Calculated properties

r²SCAN+U predicts that NiCoP4O12 (C2/c) has a stiffness coefficient c44 of 65.9 GPa, a stiffness coefficient c55 of 42.3 GPa, a stiffness coefficient c66 of 44.7 GPa, a stiffness coefficient c15 of 2.8 GPa, a stiffness coefficient c25 of -4.9 GPa and a stiffness coefficient c35 of 1.0 GPa.
r2SCAN meta-GGA predicts that ReB2-type tungsten diboride has a stiffness coefficient c11 of 611 GPa, a stiffness coefficient c12 of 173 GPa, a stiffness coefficient c13 of 100 GPa, a stiffness coefficient c33 of 977 GPa and a stiffness coefficient c44 of 291 GPa.
r²SCAN+rVV10 gives AuSiTe (Pnma) a stiffness coefficient c11 of 61.6 GPa, a stiffness coefficient c12 of 16.3 GPa, a stiffness coefficient c13 of 24.1 GPa, a stiffness coefficient c22 of 76.4 GPa, a stiffness coefficient c23 of 29.2 GPa and a stiffness coefficient c33 of 63.3 GPa.
r2SCAN meta-GGA predicts that ScZrZn4 (Immm) has a stiffness coefficient c44 of 71.8 GPa, a stiffness coefficient c55 of 78.1 GPa and a stiffness coefficient c66 of 64.2 GPa.
r²SCAN+rVV10 gives Pt3Bi4 (C2/m) a stiffness coefficient c44 of 29.1 GPa, a stiffness coefficient c55 of 31.1 GPa, a stiffness coefficient c66 of 29.2 GPa, a stiffness coefficient c15 of -15.8 GPa, a stiffness coefficient c25 of 0.1 GPa and a stiffness coefficient c35 of 5.3 GPa.
r²SCAN+rVV10 gives rhombohedral bismuth(III) iodide a stiffness coefficient c11 of 25.2 GPa, a stiffness coefficient c12 of 8.1 GPa, a stiffness coefficient c13 of 6.0 GPa, a stiffness coefficient c33 of 19.3 GPa, a stiffness coefficient c44 of 5.9 GPa and a stiffness coefficient c14 of 0.0 GPa.
r²SCAN+U predicts that CaLaMnNbO6 (Pc) has a stiffness coefficient c11 of 243 GPa, a stiffness coefficient c12 of 111 GPa, a stiffness coefficient c13 of 108 GPa, a stiffness coefficient c22 of 229 GPa, a stiffness coefficient c23 of 110 GPa and a stiffness coefficient c33 of 220 GPa.
r2SCAN meta-GGA predicts that Ag3V4S8 (Cm) has a stiffness coefficient c46 of 2.1 GPa.
r²SCAN+U gives Sr2InMoO6 (P21/c) a stiffness coefficient c46 of 0.5 GPa.
r2SCAN meta-GGA gives Ir4Ge5 (P21/m) a stiffness coefficient c46 of 4.3 GPa.
r2SCAN meta-GGA gives Y3Ni4 (Immm) a stiffness coefficient c44 of 36.9 GPa, a stiffness coefficient c55 of 33.9 GPa and a stiffness coefficient c66 of 33.2 GPa.
r2SCAN meta-GGA gives AgCu2GeF8 (P-1) a stiffness coefficient c24 of 11.5 GPa, a stiffness coefficient c25 of 0.8 GPa, a stiffness coefficient c26 of -3.3 GPa, a stiffness coefficient c34 of 10.6 GPa, a stiffness coefficient c35 of -4.7 GPa and a stiffness coefficient c36 of -5.1 GPa.